Computed values

crystal, symmetry, theory, result
VO2F, Cc, r2SCAN+rVV10, min. optical phonon freq. (Γ point) 111 1/cm; frequency of the highest optical mode at the Γ point (LO–TO splitting included) 1025 1/cm
La₄P₃Se, Pm3̄m, r2SCAN+rVV10, min. optical phonon freq. (Γ point) 87 1/cm; maximum zone-center phonon frequency without the nonanalytic correction 230 1/cm
Tl₂TeS₂, Cmc2₁, r2SCAN+rVV10, min. optical phonon freq. (Γ point) 17 1/cm; frequency of the highest optical mode at the Γ point (LO–TO splitting included) 332 1/cm
LuMoN3, Pna21, r2SCAN+rVV10, min. optical phonon freq. (Γ point) 73 1/cm; frequency of the highest optical mode at the Γ point (LO–TO splitting included) 929 1/cm
RbCl₃, R3̄m, r2SCAN+rVV10, min. optical phonon freq. (Γ point) 80 1/cm; frequency of the highest optical mode at the Γ point (LO–TO splitting included) 362 1/cm
LiSnBr3, P63, r2SCAN+rVV10, min. optical phonon freq. (Γ point) 28 1/cm; frequency of the highest optical mode at the Γ point (LO–TO splitting included) 300 1/cm; average frequency ω_avg of the polar lattice vibrations 52 1/cm
MgAl2SiAs4, I-4, r2SCAN+rVV10, min. optical phonon freq. (Γ point) 92 1/cm; frequency of the highest optical mode at the Γ point (LO–TO splitting included) 416 1/cm
Ba₂CaCl₆, P6̄2m, r2SCAN+rVV10, min. optical phonon freq. (Γ point) 69 1/cm; frequency of the highest optical mode at the Γ point (LO–TO splitting included) 249 1/cm; average frequency ω_avg of the polar lattice vibrations 117 1/cm